Computed values

Calculations on HfZrAg (P4/nmm) with DFT (PBEsol) yield a computed band gap of 0.0 eV.
Calculations on neutral antisite Ga on the P sublattice (site 1 of 3) in In3Ga2P5 (#44) (30-atom cell) with DFT (r2SCAN) yield a mean outward shift of the defect site's first shell of neighbours of 0.045 Å and a largest shift of a host atom of 0.108 Å.
With PBEsol+SOC, we obtain for Cr substituting for Si (site 1 of 2) in SiSe2 (P21/c) (1 in 8) (remark: doubtful) a computed widest gap near the Fermi level of 0.563 eV. Experimentally, undoped SiSe2 (phase not stated) has a band gap of 2.4 eV.
With r²SCAN+D3(BJ), we obtain for a neutral S vacancy in Ga2SeS (R-3m) (32-atom cell) a mean outward shift of the defect site's first shell of neighbours of -0.138 Å and a largest shift of a host atom of 0.138 Å.
With rev-vdW-DF2, we obtain for SbH4Br (#129) a bulk modulus of 19 GPa.
With DFT (PBEsol), we obtain for the (001) facet of GdS2 (#14) (7.8 Å film) a mean distance to the nearest neighbour of 2.456 Å, a distance between the film's outermost nuclei of 6.536 Å and a shortest distance between two atoms of 2.128 Å.
With r²SCAN+SOC, we obtain for the (100) surface of Au2Ag (Pnma) (5.8 Å film) a density of states within about 0.2 eV of the Fermi level of 0.297 states/eV per atom.
Calculations on Zn substituting for Cu (site 2 of 2) in CoNi5Cu4 (P4/mmm) (25% Zn) with hybrid DFT (HSE06) (remark: doubtful: the cell isn't fully relaxed) yield a density of states within about 0.4 eV of the Fermi level of 0.337 states/eV per atom, a spin polarisation near the Fermi level of -33.42 %, a net spin moment of the cell of 4.978 μB and a largest spin moment on one atom of 2.023 μB.
Calculations on Mg2ScSbO6 (#146) with DFT (r2SCAN) yield a computed widest gap near the Fermi level of 4.635 eV and a computed gap between filled and empty levels of 4.635 eV.
Calculations on a neutral Ge interstitial in FeNi2GeO6 (#146) (40-atom cell) with hybrid DFT (HSE06) yield a net spin moment of the cell of 36 μB and a largest spin moment on one atom of 4.115 μB.
With DFT (r2SCAN), we obtain for the (110) facet of TiPdZn2 (#216) (10.8 Å film) a mean distance to the nearest neighbour of 2.604 Å, a distance between the film's outermost nuclei of 9.008 Å and a shortest distance between two atoms of 2.541 Å.
Calculations on the (010) facet of TiIr (#63) (8.2 Å film) with r²SCAN+SOC yield a work function of 4.4 eV.
Calculations on the (101) facet of Sc5Ru4In (#123) (12.6 Å film) with DFT (PBEsol) yield a density of states within about 0.2 eV of the Fermi level of 0.798 states/eV per atom.
With DFT (PBEsol), we obtain for the (100) surface of KLiS (P4/nmm) (12.8 Å film) a surface energy of 0.5 J/m².
Calculations on FrGaP (Immm) with BEEF-vdW yield a density of states within about 0.4 eV of the Fermi level of 0.211 states/eV per atom.
With DFT (r2SCAN), we obtain for RuCo2Cu2Al5 (#38) a longitudinal speed of sound in a polycrystal of 6.658 km/s, a transverse speed of sound in a polycrystal of 3.824 km/s and an elastic Debye temperature of 545.5 K.
With hybrid DFT (HSE06), we obtain for a Sc-on-Te substitution (site 1 of 3) in monoclinic As2Te3 (1 in 18) a computed gap between filled and empty levels of 0.000 eV.
Calculations on MgTi5N6 (#12) with hybrid DFT (HSE06) yield a density of states within about 0.4 eV of the Fermi level of 0.243 states/eV per atom.
With DFT (LDA), we obtain for Rh4NiSi2 (#166) a density of states within about 0.4 eV of the Fermi level of 0.836 states/eV per atom.
With DFT (PBEsol), we obtain for the (100) surface of Ag4Al5 (P-1) (16.1 Å film) a work function of 4.2 eV.
Calculations on the (0001) facet of MoIr3 (#194) (4.4 Å film) with hybrid DFT (HSE06) yield a computed band gap of 0.0 eV.
With hybrid DFT (HSE06), we obtain for a (110) slab of Ta3Nb4Rh (about 9 Å thick, with Zr for the outermost Nb) a work function of 4.3 eV.
With HISS, we obtain for the (11-20) facet of AlSnS2 (#166) (8.6 Å film) a density of states within about 0.2 eV of the Fermi level of 0.153 states/eV per atom.
With DFT (PBEsol), we obtain for a (110) slab of Ag3Al7 (about 12 Å thick ({551} on the underlying cubic axes), with Sn for the outermost Al) (remark: doubtful) a density of states within about 0.2 eV of the Fermi level of 0.338 states/eV per atom.